compound  space group  system  theory  result
Hf2GaC  R3m  -  DFT-HSE06  cell volume per atom 16.4 Å³ per atom
Sc2Ru3Co  R-3m  -  BEEF-vdW  N(E) within ~0.4 eV of EF 1.054 states/eV per atom; spin polarization near EF -19.03 %; maximum local spin moment 0.859 Bohr magnetons
HfZrTi2Ir2  Imm2  periodic 1/1 multilayer  PET-OMat-S (machine-learned potential)  cell volume per atom 17.5 Å³ per atom
Hf2AuAl  I4/mmm  -  DFT-HSE06  computed bandgap energy 0.00 eV